{"formula": "CoAl5", "sg": "#140", "case": "substitutional iron impurity at the cobalt site, 1 in every 4 substituted", "xc": "PBEsol", "density of states within about 0.4 eV of the Fermi energy [states/eV per atom]": 0.401}
{"formula": "Ba2Au3Ge", "sg": "#25", "case": "neutral antisite germanium on the gold sublattice (next to 1 Au and 2 Ge), 24-atom supercell", "xc": "vdW-DF3-opt2", "density of states within about 0.4 eV of the Fermi energy [states/eV per atom]": 0.529}